Computed values

Al (Fm-3m, No. 225), Al-site Se at the (111) ISF; RPBE on rescaled r²SCAN geometries (VASP) (remark: not checked against measurements; a lower structure may be missing); E_seg at the site nearest the fault plane, negative for binding -0.133 eV
Si (Fd-3m), In on Si's site at the coherent twin boundary on (111), charge 0, with its carrier, as in a heavily doped crystal; PBEsol on rescaled r²SCAN geometries (VASP) (remark: not checked against measurements); E_seg at the site nearest the fault plane, negative for binding -0.099 eV
C incorporated at one Si lattice site in the surface plane of CoSi(100) with mixed Co–Si termination; rev-vdW-DF2 (remark: this method missed its lab check on pure metals); segregation energy relative to the equivalent site 4.4 Å below the surface (negative if this site is favored) -1.18 eV
Ir (Fm-3m), Au on Ir's site at the coherent twin boundary on (111); DFT-r2SCAN (remark: not checked against measurements); E_seg at the site nearest the fault plane, negative for binding -0.116 eV
CSi (P63mc, No. 186), one As atom replacing one Si atom at the (4,2)-type single Shockley SF on (0001), 6H polytype, Zhdanov numbers counted towards the Si face, charge +1; HSE06 on r²SCAN geometries (remark: not checked against measurements); dopant segregation energy at the site closest to the fault plane, taken from the side of the polar fault with the lower dopant energy, negative values meaning segregation is favored 0.053 eV; dopant segregation energy at the most favorable site near the fault, taken from the side of the polar fault with the lower dopant energy, negative values meaning segregation is favored 0.004 eV
Ta (Im-3m, No. 229), Ta-site Al at the energy barrier top for 1/2[1-11] shear on (110); PBEsol on r²SCAN geometries (remark: not checked against measurements); E_seg at the site nearest the fault plane, negative for binding -0.099 eV
NTi (Fm-3m, No. 225), N-site C at the energy barrier top for 1/2[1-10] shear on (110); PBEsol on r²SCAN geometries (remark: not checked against measurements); E_seg at the site nearest the fault plane, negative for binding 0.461 eV; E_seg at the most stable site near the fault, negative for binding -0.061 eV
Ti_Si in IrSi(011) (Si termination, depth 2.7 Å), axes b < a < c; rev-vdW-DF2 (remark: this method missed its lab check on pure metals; reference state: a whole plane shifted sideways, so it may depend on the slab's size); segregation energy relative to the equivalent site 4.5 Å below the surface (negative if this site is favored) -0.38 eV
TeZn (F-43m, No. 216), H in an interstitial site at the coherent twin boundary with (111) twin plane, a rotation twin, charge +1; DFT-r2SCAN (remark: not checked against measurements); minimum segregation energy over sites in the planar fault, for the side of the polar fault on which the defect has the lower energy, negative if bound to the fault -0.022 eV
GaN (P63mc), Sc on Ga's site at the I2 stacking fault on (0001), charge 0; DFT-r2SCAN (remark: not checked against measurements); E_seg at the site nearest the fault plane, negative for binding 0.102 eV; E_seg at the most stable site near the fault, negative for binding 0.007 eV; change in fault energy per 1% of sites, estimated for a dilute random solid solution 4.4 mJ/m²
Nb (Im-3m), Sb on Nb's site at the top of the slip by 1/2[1-11] on (110); PBEsol on r²SCAN geometries (remark: not checked against measurements); E_seg at the site nearest the fault plane, negative for binding -0.071 eV
C (Fd-3m, No. 227), Li in an interstitial site at the coherent twin boundary with (111) twin plane, charge +1; HSE06 on r²SCAN geometries (remark: not checked against measurements); E_seg at the most favorable fault site, negative for attraction to the fault -0.953 eV